Ba2CaAl2P4 [#2] was studied in HSE06 hybrid DFT, where its calculated max. energy gap near EF equals 1.049 eV and its calculated HOMO-LUMO energy gap ΔEHL equals 1.049 eV.

A chlorine-on-selenium substitution in Cd2HgS2Se [#44] (1 out of 5) was studied in DFT (PBEsol), where its calculated max. energy gap near EF equals 0.327 eV and its calculated HOMO-LUMO energy gap ΔEHL equals 0.000 eV.

As substituting for S (next to 1 Mg and 3 Zn) in MgZn2S2Se [Cm] (1 in 12) was studied in HSE06 hybrid DFT, where its calculated max. energy gap near EF equals 1.830 eV, its calculated HOMO-LUMO energy gap ΔEHL equals 1.037 eV, its total spin moment per cell equals 1 μ_B and its maximum local spin moment equals 0.345 μ_B.

Neutral antisite selenium on the tin sublattice in ordered Sn0.5Ge0.5S0.5Se1.5 [#12] (24 atoms per supercell) was studied in HISS, where its calculated max. energy gap near EF equals 0.810 eV and its calculated HOMO-LUMO energy gap ΔEHL equals 0.810 eV.

Co substituting for Fe (4-fold site) in H3Fe2O3Cl [R-3m] (1 in 8) was studied in HSE06 hybrid DFT (remark: doubtful), where its calculated max. energy gap near EF equals 2.927 eV.

A gold-on-niobium substitution (6-fold site) in Ba5Nb4O15 [#164] (1 out of 4) was studied in DD-r2SCANH, where its calculated max. energy gap near EF equals 3.740 eV and its calculated HOMO-LUMO energy gap ΔEHL equals 3.740 eV. As measured, undoped Ba5Nb4O15 (layered perovskite, P-3m1) has a band gap of 3.85 eV.

Within DFT (PBEsol), a neutral fluorine self-interstitial in KAgRuF6 [#149] (27 atoms per supercell) is found to have a calculated max. energy gap near EF of 1.826 eV and a calculated HOMO-LUMO energy gap ΔEHL of 0.000 eV.

Within BEEF-vdW, a neutral Zn vacancy (site 2 of 3) in Be3CdZn3S7 [R3m] (42-atom cell) (remark: doubtful: the moment doesn't fit the electron count, so bands are partly filled on this k-mesh) is found to have a calculated max. energy gap near EF of 2.017 eV and a calculated HOMO-LUMO energy gap ΔEHL of 0.000 eV.

A lutetium-on-magnesium substitution (4-fold site) in low-pressure Mg3BN3 (1 out of 24) was studied in DFT (PBEsol), where its calculated max. energy gap near EF equals 0.933 eV and its calculated HOMO-LUMO energy gap ΔEHL equals 0.000 eV.

Within HSE06 hybrid DFT, a neutral lead vacancy (site 1 of 5) in Pb5SnS4Se2 [#6] (24 atoms per supercell) is found to have a calculated max. energy gap near EF of 0.425 eV and a calculated HOMO-LUMO energy gap ΔEHL of 0.000 eV.

A scandium-on-bismuth substitution in rhombohedral Bi2Se3 (25% Sc-doped) was studied in r2SCAN+rVV10, where its calculated max. energy gap near EF equals 0.971 eV and its calculated HOMO-LUMO energy gap ΔEHL equals 0.971 eV. As measured, undoped Bi2Se3 (tetradymite type, R-3m) has a band gap of 0.28 eV.

Within HSE12s, ordered In0.75Ga0.25N [#166] is found to have a calculated max. energy gap near EF of 1.479 eV and a calculated HOMO-LUMO energy gap ΔEHL of 1.479 eV.